DFT results

[r2SCAN+rVV10] anatase TiO₂ co-doped with 1 Y and 1 V on Ti sites per 16 formula units, lowest arrangement found, stress-free, space group P1, the ideal anatase cell's axes a ≤ b (remark: not checked against measurements; the cell is polar, so this may be a frozen ferroelectric's response; includes local shifts around the defects): ionic polarization calculated from formal charges = 6.5 μC cm⁻²
[r2SCAN+rVV10] 8-formula-unit perovskite SrZrO₃ cell containing 1 La and 1 Na in place of Sr atoms, lowest arrangement found, stress-free, space group Pm, pseudocubic axes a ≤ b ≤ c (remark: not checked against measurements; the cell is polar, so this may be a frozen ferroelectric's response; includes local shifts around the defects): ionic polarization calculated from formal charges = 5.7 μC cm⁻²
[GGA-PBEsol] perovskite BaZrO₃ with 1 Ba replaced by Cd in a supercell of 8 formula units, stress-free, space group Pm, pseudocubic axes a ≤ b ≤ c (remark: not checked against measurements; the cell is polar, so this may be a frozen ferroelectric's response; includes local shifts around the defects): ionic polarization calculated from formal charges = 10.4 μC cm⁻²
[DFT-LDA] BaTiO₃-based perovskite alloy with 4 Na on the Ba sublattice and 4 Nb on the Ti sublattice per 8 formula units, one quasi-random cell, stress-free, space group Cc, pseudocubic axes a ≤ b ≤ c (remark: not checked against measurements; the cell is polar, so this may be a frozen ferroelectric's response; includes local shifts around the defects): ionic polarization calculated from formal charges = 21.9 μC cm⁻²
[r2SCAN+rVV10] CaTiO₃-based perovskite alloy with 1 Sr on the Ca sublattice and 1 Hf on the Ti sublattice per 8 formula units, one quasi-random cell, stress-free, space group P1, pseudocubic axes a ≤ b ≤ c (remark: not checked against measurements; the perovskite cell's tilts and polarity may come from its cation order; the cell is polar, so this may be a frozen ferroelectric's response; includes local shifts around the defects): ionic polarization calculated from formal charges = 10.4 μC cm⁻²
[DFT-LDA] periodic (110) heterostructure of alternating BaTiO₃ and BaZrO₃ perovskite layers, 3 and 1 cation planes in turn, stress-free, space group Pmm2, pseudocubic axes a ≤ b (remark: not checked against measurements; the cell is polar, so this may be a frozen ferroelectric's response): ionic polarization calculated from formal charges = 18.8 μC cm⁻²
[r2SCAN+rVV10] anatase TiO₂ co-doped with 1 Bi and 1 Ta on Ti sites per 16 formula units, lowest arrangement found, stress-free, space group P1, the ideal anatase cell's axes a ≤ b (remark: not checked against measurements; the cell is polar, so this may be a frozen ferroelectric's response; includes local shifts around the defects): ionic polarization calculated from formal charges = 4.4 μC cm⁻²
[r2SCAN+rVV10] perovskite CaTiO3 with 1 Sr for Ca and 1 Zr for Ti in 8 formula units, one quasi-random cell, stress-free, space group P1, pseudocubic axes a ≤ b ≤ c (remark: not checked against measurements; the perovskite cell's tilts and polarity may come from its cation order; the cell is polar, so this may be a frozen ferroelectric's response; includes local shifts around the defects): ionic polarization calculated from formal charges = 8.0 μC cm⁻²
[DFT-LDA] perovskite PbTiO₃ with 6 Ti replaced by Zr in a supercell of 8 formula units, one quasi-random cell, stress-free, space group Cc, pseudocubic axes a ≤ b ≤ c (remark: not checked against measurements; the cell is polar, so this may be a frozen ferroelectric's response; includes local shifts around the defects): ionic polarization calculated from formal charges = 41.2 μC cm⁻²
[DFT-LDA] BaZrO₃-based perovskite alloy with 1 Sc on the Zr sublattice and 1 F on the O sublattice per 8 formula units, lowest arrangement found, stress-free, space group Pm, pseudocubic axes a ≤ b ≤ c (remark: not checked against measurements; the cell is polar, so this may be a frozen ferroelectric's response; includes local shifts around the defects): ionic polarization calculated from formal charges = 2.0 μC cm⁻²